Q: What does LDA+SOC give for rammelsbergite (nickel diarsenide) (+0.8% biaxial strain in the (001) plane)?
A: The density of states within about 0.2 eV of the Fermi level is 0.407 states/eV per atom.

Q: What does r²SCAN give for LiIn3 (Pm-3m) (on the lattice of YIn3) (remark: doubtful)?
A: The density of states within about 0.2 eV of the Fermi level is 0.470 states/eV per atom and the mean Fermi velocity is 10.43 10⁵ m/s.

Q: What does r²SCAN give for 3C-metallic silver?
A: The density of states within about 0.2 eV of the Fermi level is 0.258 states/eV per atom, the mean Fermi velocity is 14.71 10⁵ m/s, the shear modulus (Hill average) is 30.07 GPa, the Young's modulus (Hill average) is 82.33 GPa, the elastic constant C11 is 125.9 GPa and the elastic constant C12 is 94.07 GPa.
In experiments on it, the shear modulus is 30.3 GPa (fcc), the Young's modulus is 83 GPa (polycrystal, annealed, commercial purity), the C11 is 124 GPa (fcc, 298 K) and the C12 is 92 GPa (cubic, single crystal, 298 K, adiabatic).

Task: estimate the rev-vdW-DF2 result for Sc2IrCoO6 (P4mm).
Answer: density of states within about 0.2 eV of the Fermi level 0.372 states/eV per atom, spin polarisation near the Fermi level 6.74 % and largest spin moment on one atom 0.365 μB

Q: What does PW91 give for Ga2SbPAs2 (I-4m2) (on the lattice of Ga2AlPAs2)?
A: The density of states within about 0.2 eV of the Fermi level is 0.441 states/eV per atom.

Q: What does PBE give for MgSn5As4 (P-42m) (remark: doubtful)?
A: The density of states within about 0.2 eV of the Fermi level is 0.265 states/eV per atom.

Task: estimate the vdW-DF-cx result for PdIn2 (R3m).
Answer: density of states within about 0.2 eV of the Fermi level 0.425 states/eV per atom and mean Fermi velocity 7.479 10⁵ m/s

Task: estimate the PBEsol result for TiTaC2 (P4/mmm) (+2% uniaxial strain along [100]).
Answer: density of states within about 0.2 eV of the Fermi level 0.299 states/eV per atom, mean Fermi velocity 6.823 10⁵ m/s, energy relative to the unstrained cell 6.450 meV/atom and uniaxial stress, positive in tension 9.704 GPa